* CrMo2W (1 1 0) surface (P4/mmm), 8.7-Å-thick slab: DFT (PBEsol) surface energy per unit area 3.22 J/m²
* BiIn2Sr (1 0 0) surface (Pmmn), 9.7-Å-thick slab: PET-OMAD-S (machine-learned potential) surface energy per unit area 0.41 J/m²
* RhS2Te (11-20) surface (R-3m), 7.1-Å-thick slab: SevenNet-l3i5 (machine-learned potential) surface energy per unit area 0.53 J/m²
* Pt5Ti4Zn (1 0 1) surface (P4/mmm), 11.1-Å-thick slab: r²SCAN+SOC (remark: doubtful: it includes the strain energy of another functional's geometry) surface energy per unit area 2.25 J/m²
* Ga2Mg4N (1 1 0) surface (I41/amd), 4.5-Å-thick slab: HSE12 (remark: doubtful: it includes the strain energy of another functional's geometry) surface energy per unit area 1.14 J/m²
* Mg5PtRh4 (1 1 0) surface (P4/mmm), 4.4-Å-thick slab: r2SCAN meta-GGA surface energy per unit area 1.60 J/m²
* AlCu4Ti2W (0 1 0) surface (P21/m), 6.7-Å-thick slab: r2SCAN meta-GGA surface energy per unit area 2.12 J/m²
* AlCaGaIr (0 0 1) surface (C2/m), 7.1-Å-thick slab: HSE06 hybrid DFT (remark: doubtful: it includes the strain energy of another functional's geometry) surface energy per unit area 1.04 J/m²
* Co5NbSc4 (1 1 0) surface (P4/mmm), 8.7-Å-thick slab: r2SCAN meta-GGA surface energy per unit area 1.95 J/m²
* AgO2Sr (1 1 0) surface (C2/m), 20.0-Å-thick slab: DFT (PBEsol) surface energy per unit area 1.34 J/m²
* Pt3Rh (1 1 1) surface (Pm-3m), 6.7-Å-thick slab: r2SCAN meta-GGA surface energy per unit area 1.89 J/m²
* Mg5Rh6Cu (Immm), (001) surface, 13.0 Å film: r²SCAN+SOC (remark: doubtful: it includes the strain energy of another functional's geometry) surface energy per unit area 1.71 J/m²
* BiO4P (1 0 0) surface (Cmcm), 10.5-Å-thick slab: MACE-MPA-0+D3(BJ) (machine-learned potential) surface energy per unit area 0.64 J/m²
* MoNi3 (P63/mmc), (10-10) surface, 13.0 Å film: BEEF-vdW (remark: doubtful: it includes the strain energy of another functional's geometry) surface energy per unit area 2.32 J/m²
* AlB2-type TiB2 (P6/mmm), (10-11) surface, 8.1 Å film: HSE06 hybrid DFT (remark: doubtful: it includes the strain energy of another functional's geometry) surface energy per unit area 3.38 J/m²
* Ni6RhZr2 (0 0 1) surface (C2/m), 6.0-Å-thick slab: DFT-LDA (remark: doubtful: it includes the strain energy of another functional's geometry) surface energy per unit area 2.82 J/m²